| Compound | Space group | System | Functional | Remark | Result |
|---|---|---|---|---|---|
| (001) AgBO₂ surface | C2/c | thickness t = 9.5 Å | r²SCAN+rVV10 | - | electron affinity 4.26 eV |
| Mg3Ga | - | (111) film, about 12 Å thick, with Y for the outermost Ga | GGA-PBEsol | - | work function 2.96 eV |
| (110) Ra₂YMoO₆ surface | Fm3̄m | thickness t = 6.0 Å | r²SCAN+rVV10 | - | density of states within about 0.2 eV of the Fermi level 0.577 states/eV per atom |
| (0001) D024 TiPt₃ surface | P6₃/mmc | thickness t = 11.2 Å | optB86b-vdW | - | calculated band gap 0.00 eV |
| (111) Rb₂MnI₆ surface | Fm3̄m | thickness t = 19.2 Å | r²SCAN | - | largest spin moment on one atom 3.654 μB |
| Sr₂PdGe₂ | C2/m | - | SevenNet-l3i5 (machine-learned potential) | - | volume 26.6 Å³/atom |
| Co3Ni3Cu | P63/m | (0001) surface, 10.0 Å film | HSE06 | doubtful: the cells may be in different spin or electronic states, so their differences needn't come from the stated change | density of states within about 0.2 eV of the Fermi level 0.202 states/eV per atom; spin polarisation near the Fermi level 13.18 %; largest spin moment on one atom 2.303 μB |
| (100) BaVNiAs₂ surface | I4̄m2 | thickness t = 5.9 Å | r²SCAN | - | density of states within about 0.2 eV of the Fermi level 0.439 states/eV per atom; spin polarisation near the Fermi level 18.59 %; largest spin moment on one atom 2.038 μB |
| MgCdO₂ | Pmmn | - | rVV10 | - | calculated band gap 1.12 eV |
| (110) TaNb₂W₃ surface | P4/mmm | thickness t = 6.8 Å | r²SCAN | - | calculated band gap 0.00 eV |
| (010) beta-SrHN surface | - | thickness t = 9.7 Å | GGA-PBEsol | - | surface energy 0.80 J/m2 |
| (010) HgZn₄S₃Te₂ surface | Cm | thickness t = 4.1 Å | r²SCAN | - | ionization potential 5.87 eV |